crystal & symmetry & system & functional & result \\
\hline
MnCo5Tl6 & Cmmm & +2% biaxial strain in the (001) plane & HSE06 hybrid DFT & N(E) within ~0.4 eV of E$_{F}$ 0.357 states/eV per atom; spin polarization ratio near the Fermi energy -11.91 %; largest single-site spin moment (m$_{max}$) 4.652 Bohr magnetons; elastic strain energy 4.422 meV atom⁻¹; ⟨σ$_{∥}$⟩ (tension positive) 1.029 GPa \\
Ba$_{3}$Sr$_{3}$Ir$_{3}$Al$_{2}$Ga & Cm & -0.8% [010] uniaxial strain & HSEsol & N(E) within ~0.4 eV of E$_{F}$ 0.654 states/eV per atom; elastic strain energy 0.313 meV atom⁻¹; σ (uniaxial, tension positive) -0.323 GPa \\
ZrPt$_{2}$Ge$_{3}$ & I4/mmm & - & optB88-vdW & N(E) within ~0.4 eV of E$_{F}$ 0.391 states/eV per atom \\
BaPbTiNbO$_{6}$ & I4/mmm & pressurized to 3 GPa & DFT (PBEsol) & N(E) within ~0.4 eV of E$_{F}$ 0.225 states/eV per atom \\